Crystal  Space group  Case  Theory  Remark  Result
CuBrCl  P21/m  -  HSE06+D3(BJ)  doubtful  net spin moment 0.33 μ_B/atom
Cs$_{2}$SeF$_{2}$Cl$_{4}$  I4/mmm  -  r²SCAN  -  lattice constant a 7.124 Å; cell length c 10.30 Å; mass per unit volume 3.331 g/cc; mean NN distance 2.522 Å; shortest Se nearest-neighbour distance 1.916 Å; d$_{max}$ from Se to its first coordination shell 1.916 Å
CdHg$_{2}$S$_{2}$Se  Cmc2$_{1}$  -  r2SCAN+D3(BJ)  doubtful: the gap is so narrow that the bands may be inverted  electron effective mass m* 0.04 m₀
In-Sn-Pb compound In$_{8}$SnPb  C2/m  -0.8% biaxial strain in the (010) plane  r²SCAN  -  near-Fermi-level density of states (DOS, window half-width ≈ 0.2 eV) 0.416 states/eV per atom
tin platinum selenide Sn$_{2}$PtSe$_{6}$  P$\bar{3}$m1  -  r2SCAN+rVV10  -  lowest zone-centre optic mode frequency (negative when imaginary) 19.92 1/cm
Pb2CaAsBr2Cl  P4/mmm  on the lattice of Pb2CaSbBr2Cl  DFT-LDA  without LO-TO splitting  highest phonon wavenumber at q = 0 (without LO–TO splitting) 146 1/cm
Y-Co-Al-Sn compound Y$_{3}$CoAl$_{3}$Sn$_{2}$  P$\bar{6}$2m  -  HSE  -  lowest zone-centre optic mode frequency (negative when imaginary) 111.4 1/cm
Nb2WB6  R-3m  -  rMS-RPBEl  -  heat of formation -0.51 eV per atom